formula, theory, electron barrier from the first layer into the second [eV], calculated first layer's gap [eV], calculated second layer's gap [eV]
GaN/In0.125Ga0.875N on Al0.1875Ga0.8125N(0001), HSE06+SOC, -0.362, 3.25, 2.73